Computed values

Compound	Space group	System	Functional	Result
RbSbO2	C2/c, #15	Mössbauer signal from 121Sb nuclei	r²SCAN	isomer shift at Sb nuclei (InSb standard) -1.04 mm/s; electric quadrupole interaction parameter eQV_zz for antimony 16.75 mm/s; V_zz at the Sb nucleus -38.2 ×10²¹ V/m²; Sb quadrupolar asymmetry parameter η_Q 0.58
La3IrSb	Pnma, #62	Mössbauer signal from 121Sb nuclei	r2SCAN+rVV10	isomer shift at Sb nuclei (InSb standard) 1.33 mm/s; electric quadrupole interaction parameter eQV_zz for antimony 0.93 mm/s; V_zz at the Sb nucleus -2.12 ×10²¹ V/m²; Sb quadrupolar asymmetry parameter η_Q 0.01
Mg2Pd7Sb2	Imm2, #44	Mössbauer signal from 121Sb nuclei	r²SCAN	isomer shift at Sb nuclei (InSb standard) 1.89 mm/s; electric quadrupole interaction parameter eQV_zz for antimony -2.00 mm/s; V_zz at the Sb nucleus 4.57 ×10²¹ V/m²; Sb quadrupolar asymmetry parameter η_Q 0.72
NiSbO2	R-3m, #166	Mössbauer signal from 121Sb nuclei	r²SCAN	isomer shift at Sb nuclei (InSb standard) -1.60 mm/s; Sb quadrupolar asymmetry parameter η_Q 0.00
CdSnSb2	I-42d, #122	Mössbauer signal from 121Sb nuclei	r2SCAN+rVV10	isomer shift at Sb nuclei (InSb standard) -0.10 mm/s; electric quadrupole interaction parameter eQV_zz for antimony 10.81 mm/s; V_zz at the Sb nucleus -24.7 ×10²¹ V/m²; Sb quadrupolar asymmetry parameter η_Q 0.68
AgSbBr4	C2/c	121Sb Mössbauer spectrum	r2SCAN+rVV10	isomer shift at Sb nuclei (InSb standard) -8.49 mm/s; electric quadrupole interaction parameter eQV_zz for antimony 3.58 mm/s; V_zz at the Sb nucleus -8.16 ×10²¹ V/m²; Sb quadrupolar asymmetry parameter η_Q 0.82
γ-Cu3SbS3	-	Mössbauer signal from 121Sb nuclei	r²SCAN	isomer shift at Sb nuclei (InSb standard) -4.65 mm/s; electric quadrupole interaction parameter eQV_zz for antimony 10.91 mm/s; V_zz at the Sb nucleus -24.9 ×10²¹ V/m²; Sb quadrupolar asymmetry parameter η_Q 0.08
CaPd6Sb	P4/mmm, #123	Mössbauer signal from 121Sb nuclei	r²SCAN	isomer shift at Sb nuclei (InSb standard) 0.41 mm/s; electric quadrupole interaction parameter eQV_zz for antimony 1.29 mm/s; V_zz at the Sb nucleus -2.94 ×10²¹ V/m²; Sb quadrupolar asymmetry parameter η_Q 0.00